Simulation summary

When Al on Si's site in Si2N2O (space group Cmc21) (charge +1, spin 1, about C1 symmetry, nucleus: N with 2 Si at 1.76 to 1.77 Å and 1 Al at 1.90 Å, with the most spin, mean of 2 alike) is calculated with PBEsol on HSE06 geometries, the isotropic ¹⁴N hyperfine coupling a is 5.31 MHz, the axial ¹⁴N hyperfine coupling b (A∥ = a + 2b) is 10.9 MHz, the quadrupole coupling eQVzz/h of ¹⁴N is 2.06 MHz and the net spin on the atom (in its Voronoi cell) is 0.478 electrons. When an aluminum–nitrogen defect pair (Al_Ga–Nᵢ) in gallium(III) nitride (GaN) (charge 0, spin 1/2, about C1 symmetry, nucleus: N with 1 N at 1.36 Å, 1 Al at 1.85 Å and 1 Ga at 1.86 Å, part of the defect and with the most spin) is calculated with PBEsol on HSE06 geometries, the isotropic ¹⁴N hyperfine coupling a is 13.4 MHz, the axial ¹⁴N hyperfine coupling b (A∥ = a + 2b) is 26.1 MHz, the quadrupole coupling eQVzz/h of ¹⁴N is -3.79 MHz and the net spin on the atom (in its Voronoi cell) is 0.505 electrons. When a germanium–vacancy defect pair (Ge_Si–V_N) in beta-silicon nitride (charge -2, spin 1/2, on the N site with 3 Si at a mean 1.74 Å, about Cs symmetry, nucleus: N with 3 Si at 1.71 to 1.75 Å, 4.63 Å from the atom with the most spin, mean of 2 alike) is calculated with HSE, the isotropic ¹⁴N hyperfine coupling a is 2.24 MHz, the axial ¹⁴N hyperfine coupling b (A∥ = a + 2b) is 0.18 MHz, the quadrupole coupling eQVzz/h of ¹⁴N is -2.13 MHz, the field-gradient asymmetry η is 0.17, the net spin on the atom (in its Voronoi cell) is 0.005 electrons and the net s spin on the atom (in its PAW sphere) is 0.001 electrons. When the aluminum self-interstitial in aluminum nitride (AlN) (charge +2, spin 1/2, about C3v symmetry, nucleus: N with 4 Al at 1.88 to 1.90 Å, 4.72 Å from the atom with the most spin, mean of 3 alike) is calculated with HSE (remark: this charge is never the stable one; rough, as it's sensitive to the k-mesh), the isotropic ¹⁴N hyperfine coupling a is 3.06 MHz and the axial ¹⁴N hyperfine coupling b (A∥ = a + 2b) is 0.14 MHz. We ran r2SCAN on HSE06 geometries on an arsenic–nitrogen defect pair (As_Si–N_O) in alpha-quartz silicon dioxide (space group P3₂21) (charge -1, spin 1/2, about C1 symmetry, nucleus: N with 1 Si at 1.64 Å and 1 As at 1.70 Å, part of the defect, 1.7 Å from the atom with the most spin) (remark: this charge is never the stable one; in a test radical the isotropic part was over 25% off the all-electron value) and found that its isotropic ¹⁴N hyperfine coupling a is 11.4 MHz and its axial ¹⁴N hyperfine coupling b (A∥ = a + 2b) is 6.32 MHz. When a substitutional carbon impurity at the nitrogen site in hexagonal boron nitride (at the measured lattice, charge 0, spin 1/2, about D3h symmetry, nucleus: N with 3 B at 1.44 to 1.45 Å, 2.54 Å from the atom with the most spin, mean of 6 alike) is calculated with PBEsol on HSE06 geometries, the isotropic ¹⁴N hyperfine coupling a is 0.06 MHz, the axial ¹⁴N hyperfine coupling b (A∥ = a + 2b) is 1.36 MHz, the quadrupole coupling eQVzz/h of ¹⁴N is -0.57 MHz and the net spin on the atom (in its Voronoi cell) is 0.027 electrons. We ran HSE on a nitrogen–vacancy defect pair (N_C–V_Si) in 4H-silicon carbide (4H polytype, charge -2, spin 1/2, on the hexagonal site of C and the quasi-cubic site of Si, about C1 symmetry, nucleus: N with 3 Si at 1.76 to 1.77 Å, part of the defect, 3.49 Å from the atom with the most spin) and found that its isotropic ¹⁴N hyperfine coupling a is 0.09 MHz, its axial ¹⁴N hyperfine coupling b (A∥ = a + 2b) is 0.43 MHz, its quadrupole coupling eQVzz/h of ¹⁴N is -2.75 MHz, its field-gradient asymmetry η is 0.08, its net spin on the atom (in its Voronoi cell) is 0.006 electrons and its net p spin on the atom (in its PAW sphere) is 0.004 electrons.